Computed values

* orthorhombic BaP2O4H4 in Ccce, No. 68, uniaxial strain ∥ [001]: +1%: DD-r2SCANH theoretical smallest direct gap 8.509 eV
* rhombohedral Na4HgP2 in R-3m, No. 166, uniaxial strain ∥ [0001]: -0.75%: PET-OMat-S+D3(BJ) (machine-learned potential) strain energy 0.287 meV per atom, uniaxial stress (tension positive) -0.504 GPa
* calcite-type MnCO3, uniaxial strain ∥ [0001]: -1%: PBEsol net magnetic moment μ 0.00 μB/atom
* Nb3Si4C7 in R3m: SevenNet-0 (machine-learned potential) atomic volume 12.1 Å^3/atom
* orthorhombic SnCl3Br in Pmn2_1, No. 31: DD-r2SCANH theoretical smallest direct gap 6.684 eV
* trigonal Sn5SiGe6 in P3m1, No. 156, -1% (0001) biaxial strain: r²SCAN atomic volume 27.1 Å^3/atom
* hexagonal CrV2WN4 in P-6m2, No. 187, P-6m2 atomic arrangement with 18% mixed pairs: r²SCAN average DOS within approximately ±0.4 eV of the Fermi level 0.518 states/eV per atom
* trigonal Sc3Ag2Cu in P-3m1, No. 164: HSE06 average DOS within approximately ±0.4 eV of the Fermi level 0.584 states/eV per atom